We ran r2SCAN+rVV10 on initially bare amorphous HfO2, after replacing 5.0 O per nm² by 2 Cl each (1.20 nm² cell) (remark: a rebuilt layer, which a real surface needn't reach; one patch of a glass that a learned potential made) and found that its E_VBM − E_vac for the upper half of the slab is -8.31 eV and its LUMO level of the upper half of the slab relative to vacuum is -4.24 eV.
We ran HSE06//r2SCAN+rVV10 on Si0.5Ge0.5(100)-(2×1) with one H per dimer atom, after substituting Br for 4.9 H per nm² (surface area of 1.23 nm² per cell) (remark: one random arrangement of the alloy; r2SCAN+rVV10 missed its lab check on level shifts) and found that its E_VBM − E_vac for the upper half of the slab is -6.12 eV and its LUMO level of the upper half of the slab relative to vacuum is -4.38 eV.